We ran BEEF-vdW on MgAuCuSn in F-43m (lattice fixed to that of MgNiCuSn) (remark: without LO-TO splitting) and found that its highest optical phonon frequency at Γ is 267 cm^-1. When NiAs-type SnCu in P63/mmc (+2.4% biaxial strain in the (10-10) plane) is calculated with PET-OMAD-S (machine-learned potential) (remark: without LO-TO splitting), the highest optical phonon frequency at Γ is 206 cm^-1. When IrAsTe in Pmn2_1 (biaxial ε∥ = +2%, (100) plane) is calculated with DFT (PBEsol) (remark: without LO-TO splitting), the highest optical phonon frequency at Γ is 255 cm^-1. We ran r2SCAN meta-GGA on In2AlGaP3As in Cm (biaxial ε∥ = +1%, (010) plane) (remark: without LO-TO splitting) and found that its highest optical phonon frequency at Γ is 394 cm^-1. We ran DFT (PBEsol) on Li2PtO3 in C2/m (remark: without LO-TO splitting) and found that its highest optical phonon frequency at Γ is 594 cm^-1. We ran r2SCAN+D3(BJ) on Kr in Pm-3n (at 6 GPa) (remark: without LO-TO splitting) and found that its highest optical phonon frequency at Γ is 186 cm^-1. We ran PET-MAD-S 1.6 (machine-learned potential) on SrGe4Se5 in Immm (remark: without LO-TO splitting) and found that its highest optical phonon frequency at Γ is 229 cm^-1. When CdLu2SiO6 in R-3 is calculated with SevenNet-l3i5 (machine-learned potential) (remark: without LO-TO splitting), the highest optical phonon frequency at Γ is 701 cm^-1.